First-principles data

crystal; symmetry; system; method; remark; ionization potential [eV]; measured
tungsten(IV) sulfide; -; neutral S vacancy (V_S) in a sheet, supercell size: 36 atoms; GGA-PBE; -; 5.67; -
Ga₂AlAs₂Sb(100); I4̄m2, no. 119; 8.4 Å thick film; HSE06@PBE; -; 5.11; -
MgZnO₂(010); C2/m, no. 12; 4.5 Å thick film; GGA-PBEsol; -; 4.48; -
rock-salt stannous telluride(001); -; 9.6 Å thick film; HSEsol; -; 4.51; -
In3GaS4; Cm; sheet, 2 layers; PBE+D3(BJ); doubtful; 6.23; -
1T-PtSSe; -; 2D sheet, 3 monolayers; LDA; doubtful; 5.68; -
β-disodium disulfide(112̄0); -; 8.9 Å thick film; GGA-PBE; -; 3.77; -
zinc-blende cadmium(II) telluride(110); F4̄3m, no. 216; 11.7 Å thick film; PBE0@PBE; -; 6.09; ionisation energy = 5.78 eV ((110) face, photothreshold)